First-principles data

Crystal & Case & Theory & Remark & e33 [C/m2] & e31 [C/m2] & e32 [C/m2] & e15 [C/m2] & e24 [C/m2] \\
\hline
polar o-HfO₂ with 6.25% of the cations replaced by Tm and 1.56% of the O sites left vacant as compensation & stress-free, one quasi-random Hf30Tm2O63 cell, single domain, axis 1 the long one and 3 along the polarization as counted from fluorite & DFT-LDA & not checked against measurements & -1.37 & -1.02 & -1.29 & -0.11 & 0.69 \\